Task: estimate the PBEsol ΔSCF on r2SCAN+rVV10 geometries result for a C atom (in a molecule with no bond to the surface; bonded to 3 F and C) of intact adsorbed CF3COOH on amorphous SiO2 with 4.1 Si-CH3 per nm² (coverage 0.69 per nm²) (remark: not checked against measurements; one small patch, and a learned potential made the glass).
Answer: C 1s core-electron binding energy shift (ΔCEBE) relative to C bound to 3 F and C in an isolated CF3COOH molecule -1.39 eV